Computed values

| Compound | Symmetry | Case | Theory | Remark | Result |
|---|---|---|---|---|---|
| diamond cubic Si | Fd-3m | defect pair of gold on a lattice site and aluminum on a lattice site, in its lowest form at each charge | HSE06 | the spin is unsure | charge-state transition level (+/0) referenced to the VBM 0.16 eV; pressure coefficient of the (+1/0) charge transition level with respect to the valence band edge 0 meV/GPa; pressure coefficient of the (+1/0) transition level relative to the conduction band, as depth below the CBM -18 meV/GPa |
| 4H-CSi | - | defect pair of interstitial carbon and phosphorus incorporated on the carbon sublattice, on the hexagonal site of C, net spin 0 μB at charge +1 and 1 μB at charge 0 | HISS | may be a broken-symmetry spin state; it has rearranged away from the named sites; this method missed its lab check | charge-state transition level (+/0) referenced to the VBM 2.62 eV; donor ionization energy (+/0) 1.06 eV |
| cubic La$_{2}$O$_{3}$ | Ia-3 | carbon incorporated on the lanthanum sublattice, on the 24d site with 6 O neighbours at a mean 2.45 Å | r²SCAN with HSE06 band edges | r2SCAN misplaces the host's 4f levels; a lower state may be missing; the host's gap may be too narrow; this method missed its lab check | charge-state transition level (+/-) referenced to the VBM 3.37 eV; charge-state transition level (+/-) under the CBM 1.56 eV |
| rutile O$_{2}$Sn | P4$_{2}$/mnm | osmium incorporated on the tin sublattice, in its lowest form at each charge | r2SCAN | not checked against measurements | charge-state transition level (2+/+) referenced to the VBM 0.40 eV; pressure coefficient of the (+2/+1) charge transition level with respect to the valence band edge 4 meV/GPa; pressure coefficient of the (+2/+1) transition level relative to the conduction band, as depth below the CBM 50 meV/GPa |
| monoclinic O$_{3}$W | P2$_{1}$/c | bismuth incorporated on the tungsten sublattice | DD-RSH-CAM | spin-orbit coupling matters here, and is left out; this method missed its lab check | charge-state transition level (3+/0) referenced to the VBM 1.53 eV; charge-state transition level (3+/0) under the CBM 2.33 eV; acceptor ionization energy (0/-) 1.69 eV; charge-state transition level (0/-) under the CBM 2.17 eV; charge-state transition level (-/3-) referenced to the VBM 3.02 eV; charge-state transition level (-/3-) under the CBM 0.84 eV |
| an extra Rh atom in hydrogenated amorphous silicon carbonitride (SiCN:H) with 21% H | - | mean over cells' lowest sites | HSE06 on r²SCAN geometries | not checked against measurements; the glass is a bond-switching model; the guest binds to a flaw of the glass in some cells | charge-state transition level (3+/+) referenced to the VBM 0.68 eV; charge-state transition level (+/-) referenced to the VBM 1.36 eV |
| Sr_i in a-SiBCN:H (8% H) | - | mean over cells' lowest sites | HSE06 on r²SCAN geometries | not checked against measurements; the glass is a bond-switching model; the guest binds to a flaw of the glass in some cells; a charge between them is left out, as it didn't stay on the guest | charge-state transition level (2+/0) referenced to the VBM 1.18 eV |
| cubic SZn | - | carbon at an interstitial site | r²SCAN with HSE06 band edges | a lower state may be missing; an unsure finite-size correction; a charge may not be stable; the host's gap may be too narrow | charge-state transition level (3+/2+) referenced to the VBM 0.35 eV; charge-state transition level (3+/2+) under the CBM 3.03 eV |
| Mg3CdTe4 | P-43m | interstitial Au, an ordered alloy | DD-RSH-CAM | a lower state may be missing; spin-orbit coupling matters here, and is left out; less sure for a partly filled d or f shell; this method missed its lab check | charge-state transition level (+/-) referenced to the VBM 2.48 eV; charge-state transition level (+/-) under the CBM 0.88 eV |
| zinc blende Si$_{0.5}$Ge$_{0.5}$ | - | zinc incorporated on the silicon sublattice, an ordered alloy, net spin 2 μB at charge 0 and 1 μB at charge -1 | HISS | the spin is unsure; this method missed its lab check | acceptor ionization energy (0/-) 0.16 eV; charge-state transition level (0/-) under the CBM 1.19 eV |
| monoclinic ordered Ga$_{0.125}$Al$_{0.875}$N | Cm | lithium at an interstitial site, an ordered alloy | HSE06 + a hydrogenic model with r²SCAN's band mass | a lower state may be missing; the host's gap may be too narrow; this method missed its lab check | charge-state transition level (+/0) referenced to the VBM 5.17 eV; donor ionization energy (+/0) 0.06 eV |
| Ge interstitial in a-Si$_{2}$N$_{2}$O | - | mean over cells' lowest sites | DD-PBE0 on r²SCAN geometries | not checked against measurements; a learned potential made the glass; the guest binds to a flaw of the glass in some cells | charge-state transition level (2+/0) referenced to the VBM 2.29 eV |
| zircon-type O$_{4}$SiZr | - | ruthenium incorporated on the silicon sublattice | DD-RSH-CAM | less sure for a partly filled d or f shell | charge-state transition level (-/2-) referenced to the VBM 5.96 eV; charge-state transition level (-/2-) under the CBM 2.04 eV; charge-state transition level (2-/3-) referenced to the VBM 6.81 eV; charge-state transition level (2-/3-) under the CBM 1.19 eV |
| monoclinic Al$_{3}$N$_{4}$Y | Cm | barium incorporated on the aluminum sublattice, an ordered alloy, on the 2a site with 4 N neighbours at a mean 1.96 Å | HSE06 | the carriers may be the host's own; a charge may not be stable; the host's gap may be too narrow; not checked against measurements | charge-state transition level (+/0) referenced to the VBM 0.37 eV; donor ionization energy (+/0) 3.36 eV |
| cubic ordered Mg$_{0.125}$Zn$_{0.875}$Se | F-43m | titanium at an interstitial site, an ordered alloy | G0W0 from r²SCAN + r²SCAN relaxation energies | a lower state may be missing; less sure for a partly filled d or f shell; a charge may not be stable; an unsure finite-size correction; the host's gap may be too narrow; not converged with the cell's size; not checked against measurements | charge-state transition level (4+/3+) referenced to the VBM 0.49 eV |
| In3AlAs4 | P-43m | Nb on Al's site, an ordered alloy | G0W0 from r²SCAN + r²SCAN+rVV10 relaxation energies | spin-orbit coupling matters here, and is left out; less sure for a partly filled d or f shell; a charge may not be stable; not converged with the cell's size; not checked against measurements | charge-state transition level (2+/+) referenced to the VBM 0.45 eV |